First-principles data

1. Y-Ti-Cu-Pd compound YTiCu3Pd3 (space group Pm, No. 6): SevenNet-l3i5 (machine-learned potential) (remark: doubtful: the cell and its end members may not have kept one structure) energy of mixing from YTiPd6 and YTiCu6 in the Pmm2 structure -49.15 meV/atom